First-principles data

HfO2(-111) (monoclinic, fluorinated surface, 18.3 F/nm²), reaction Hf(acnac)2* + F* + Hacnac(g) → Hf(acnac)3* + HF(g) (acnac = 4-iminopent-2-en-2-olate) at a top Hf atom (originally bonded to 6 F; already out on the surface, 6.3 Å from its lattice site), reconstructed surface, 1.31 nm² cell
functional: RPBE//r2SCAN+rVV10
remark: not checked against measurements; crowded by its periodic images; includes a rearrangement of the surface; the surface has many rebuilt forms, and lower ones may exist; the surface is metastable, as it has a lower form
reaction energy of the ligand's uptake: 1.88 eV